Calculations on ZnO (space group P63mc) doped with 2.6×10²¹ cm⁻³ V (6.25% of the Zn sublattice) (periodic array of neutral dopants, at the undoped r2SCAN lattice, no spin-orbit coupling) with LAK on r²SCAN geometries (remark: not checked against measurements) yield a mean energy of the second-lowest minority-spin V d level in the conduction band relative to the VBM of 4.81 eV, a band bottom of the second-lowest minority spin V d resonance in the conduction band relative to E$_{V}$ of 4.32 eV, an E$_{top}$ of the second-lowest minority-spin V-d resonance in the conduction band, relative to the valence-band maximum of 5.32 eV, a filling fraction of the second-lowest V d level in the conduction band for the minority spin of 0.0 % and a share of the second-lowest minority-spin V d level in the conduction band residing on V of 73 %.